First-principles data

C8H2Cl4O4 in C2/m, no. 12, external pressure of 4.5 GPa | r2SCAN+rVV10 (remark: doubtful) | electron effective mass 1.96 mₑ
InSbSe2 in C2/c, no. 15 | r2SCAN meta-GGA | average distance from the Sb site to its 2 nearest neighbors 2.822 Å
NiPt2Co3Pd2 in I-4m2, no. 119 | DFT (PBEsol) | net magnetic moment μ 0.97 μB per atom
SnTi2HfS8 in P3m1, no. 156, external pressure of 3 GPa | r2SCAN+D3(BJ) | electron effective mass 0.97 mₑ
TiFe2B4 in Immm | SCAN+rVV10 | net magnetic moment μ 0.51 μB per atom
In4B2P5Sb in P3m1, no. 156 | HSE06 hybrid DFT (remark: doubtful: it includes the strain energy of another functional's geometry) | formation energy per atom 0.14 eV per atom
Co3N in P6_322, no. 182, non-spin-polarized | DFT-LDA (remark: doubtful: it includes the strain energy of another functional's geometry) | ΔE vs. the FM-initialized calculation -6.57 meV per Co atom
La2PdCdSb2O2 in P-4m2, on the lattice of La2PdZnSb2O2 | PBEsol+DMFT | largest paramagnetic-state d-shell local moment at long times 0.014 μ_B | largest instantaneous d-electron local moment 0.642 μ_B | ratio of the quasiparticle effective mass to the band mass 1.010